crystal  space group  case  expt.  method  result
bct elemental tin  No. 139  -  Sn (I41/amd): shear modulus 18.4 GPa (cast); Sn (β, I41/amd): Young's modulus 49.9 GPa (293 K)  PET-OMAD-S (machine-learned potential)  G_VRH 7.94 GPa; Young's modulus E in the Hill approximation 22.68 GPa; elastic modulus C11 67.59 GPa; elastic modulus C12 53.19 GPa; elastic modulus C13 49.13 GPa; elastic modulus C33 51.51 GPa
InN  F-43m  -  InN (P63mc): Vickers hardness 11.2 GPa  DFT-PBEsol  G_VRH 52.81 GPa; Young's modulus E in the Hill approximation 140.3 GPa; total energy per atom referenced to the wurtzite (B4) structure 11.06 meV/atom; Poisson's ratio (Hill) 0.328; calculated Vickers hardness (empirical relation) 7.974 GPa; polycrystalline longitudinal elastic wave velocity vl 5.455 km s⁻¹
Zn2ScAl3O8  Cm  -  -  SevenNet-l3i5 (machine-learned potential)  G_VRH 69.01 GPa; Young's modulus E in the Hill approximation 183.6 GPa
GaAl5N3P3  No. 156  -  -  DFT-PBEsol  G_VRH 57.64 GPa; Young's modulus E in the Hill approximation 148.6 GPa; elastic modulus C11 190.5 GPa; elastic modulus C12 73.55 GPa; elastic modulus C13 74.58 GPa; elastic modulus C33 231.8 GPa
Y2InN3  No. 164  on the lattice of Sc2InN3  -  PET-OMat-S (machine-learned potential)  G_VRH 134.6 GPa; Young's modulus E in the Hill approximation 351.2 GPa; elastic modulus C11 482.4 GPa; elastic modulus C12 205.2 GPa; elastic modulus C13 222.4 GPa; elastic modulus C33 427.7 GPa
SnSi5  No. 156  on the lattice of GeSi5  -  GFN1-xTB (tight binding)  G_VRH 32.31 GPa; Young's modulus E in the Hill approximation 87.54 GPa; elastic modulus C11 147.6 GPa; elastic modulus C12 79.07 GPa; elastic modulus C13 68.73 GPa; elastic modulus C33 176.9 GPa
HfWTa2Si4  Pm  -  -  PET-OMat-S (machine-learned potential)  G_VRH 96.18 GPa; Young's modulus E in the Hill approximation 247.8 GPa; Poisson's ratio (Hill) 0.288; polycrystalline longitudinal elastic wave velocity vl 5.374 km s⁻¹; polycrystalline transverse sound velocity 2.933 km s⁻¹; ΘD (elastic) 390.3 K
TaVC2  P4/mmm  on the lattice of TaNbC2  -  PET-OMAD-S (machine-learned potential)  G_VRH 140.9 GPa; Young's modulus E in the Hill approximation 344.3 GPa; elastic modulus C11 398.7 GPa; elastic modulus C12 123.9 GPa; elastic modulus C13 97.40 GPa; elastic modulus C33 417.6 GPa
NbMo3  No. 65  -  -  SevenNet-l3i5 (machine-learned potential)  G_VRH 38.35 GPa; Young's modulus E in the Hill approximation 109.3 GPa; Poisson's ratio (Hill) 0.425; polycrystalline longitudinal elastic wave velocity vl 5.519 km s⁻¹; polycrystalline transverse sound velocity 1.995 km s⁻¹; ΘD (elastic) 265.5 K
tritin tetranitride  No. 220  -  Sn3N4 (γ, spinel, Fd-3m): shear modulus 64 GPa (nanoindentation)  DFT-PBEsol  G_VRH 39.49 GPa; Young's modulus E in the Hill approximation 101.0 GPa; elastic modulus C11 96.81 GPa; elastic modulus C12 65.51 GPa; elastic modulus C44 72.03 GPa
MnFeCo6  No. 123  -  -  SevenNet-l3i5 (machine-learned potential)  G_VRH 76.30 GPa; Young's modulus E in the Hill approximation 200.8 GPa; elastic modulus C11 216.7 GPa; elastic modulus C12 154.8 GPa; elastic modulus C13 166.7 GPa; elastic modulus C33 231.5 GPa
wurtzite SiGe  -  -  -  GFN1-xTB (tight binding)  G_VRH 38.04 GPa; Young's modulus E in the Hill approximation 97.74 GPa; total energy with respect to the Cm structure 31.06 meV/atom